Task: estimate the derived from HSE06, and from the study of self-trapping (r²SCAN, with the carrier's self-interaction removed), with any spin-orbit correction result for RbKVSeO$_5$F (P2$_1$/c, monoclinic).
Answer: calculated E$_g$ (incl. any SOC shift) − STH level depth 2.23 eV

Q: What does r²SCAN+U give for BaSrNi4V4O16 (I-4c2)?
A: The maximum magnetic moment on an individual atom is 1.68 Bohr magnetons, the volume magnetization μ$_{0M}$ is 0.00 T and the energy of the lowest non-ferromagnetic order relative to the ferromagnetic state is -14 meV per magnetic atom.

Q: What does DFT (r2SCAN) give for a neutral Ca vacancy in Ca21HgSn6Te28 (R-3)?
A: The vacancy-induced change in total magnetic moment is 0.00 Bohr magnetons.

Task: estimate the r²SCAN+rVV10 result for MgHg$_2$CdS$_4$ (I$\bar{4}$2m, tetragonal).
Answer: calculated lowest direct bandgap 1.12 eV

Q: What does hybrid DFT (HSE06) give for Ra$_2$SnO$_4$ (I4/mmm, tetragonal)?
A: The calculated lowest direct bandgap is 4.22 eV and the calculated SOC-corrected band gap is 3.79 eV.

Q: What does r²SCAN+rVV10 give for ordered CdTe$_{0.5}$S$_{0.5}$ (Pna2$_1$, orthorhombic)?
A: The calculated band gap is 1.36 eV.

Q: What does r²SCAN+rVV10 give for ordered AlSb$_{0.5}$As$_{0.5}$ (Pmn2$_1$, orthorhombic)?
A: The energy relative to the most stable decomposition products is 24 meV per atom and the E$_{coh}$ is 3.74 eV per atom.

Q: What does DFT (r2SCAN) give for Zn$_3$W$_3$O$_8$ (P2$_1$3, cubic)?
A: The bulk modulus is 213 GPa.

Task: estimate the r²SCAN+U ΔSCF, scaled to measurement result for Li$_{10}$BaLa$_4$Al$_4$SiO$_{20}$ (Cm, monoclinic) (site: La1).
Answer: E$_{abs}$(Ce³⁺, lowest 4f→5d) 3.20 eV and photon energy of Ce(III) 5d-4f luminescence 2.93 eV

Task: estimate the DFT (r2SCAN) result for a (100)-oriented surface of Ni$_{13}$Pd$_5$In$_6$N$_4$ (P4/mmm, tetragonal) (no spin).
Answer: specific surface energy 1.34 J m-2

Task: estimate the DFT (r2SCAN) result for La$_3$RhC$_4$ (C2/m, monoclinic).
Answer: ρ 6.60 g/cm^3, energy relative to the most stable decomposition products 34 meV per atom, E$_{coh}$ 6.37 eV per atom and density of states at the Fermi energy 0.22 per eV per atom

Q: What does r²SCAN+rVV10 give for YSiTe3 (P21/c)?
A: The surface tellurium vacancy formation energy is 1.45 eV.

Q: What does hybrid DFT (HSE06) give for Sr$_4$Sb$_6$O$_{19}$ (I4$_1$/amd, tetragonal)?
A: The calculated band gap is 2.91 eV.

Task: estimate the DFT (r2SCAN) result for RuRh$_3$P$_3$ (Pnma, orthorhombic).
Answer: volume 13.9 A^3/atom

Task: estimate the DFT (r2SCAN) result for ZrW$_3$Zn (P4/nmm, tetragonal).
Answer: energy relative to the most stable decomposition products 80 meV per atom and density of states at the Fermi energy 0.53 per eV per atom

Task: estimate the r²SCAN+D4 result for a (0001)-oriented surface of BiSe (P$\bar{3}$m1, trigonal).
Answer: work function Φ 4.92 eV